Q: What does r²SCAN+rVV10 give for the reaction Ge-O + HF → Ge-F + H-O of one molecule with one Ge-O bond in GeO$_2$ in the amorphous state (at one 1.77 Å bond picked for a low product, with the attacked Ge bonded to 4 O, and the leaving O to 2 Ge at an angle of 114° to the bond, with the molecule beside it, before it reacts) (remark: a learned potential made the glass)?
A: The separation between the Ge under attack and the departing O is 1.82 Å, the internuclear distance r between the attacked germanium and the fluorine of the attacking molecule is 1.94 Å, the internuclear distance r from the transferred H to the F of the attacking molecule is 1.20 Å and the d(O_leaving–H_transferred) is 3.55 Å.